| Crystal | Symmetry | System | Method | Result |
|---|---|---|---|---|
| tetragonal SrMg2Rh2 | I4/mmm | magnesium-site calcium, doped with 5.56% calcium | HSE12s | density of electronic states g(E) within roughly 0.4 eV on either side of the Fermi level 0.306 states/eV per atom |
| rhombohedral Zr8C5N3 | R-3m | carbon-site boron (site 2 of 3), 1 out of 10 | r²SCAN+SOC | ΔE_sub 1.03 eV |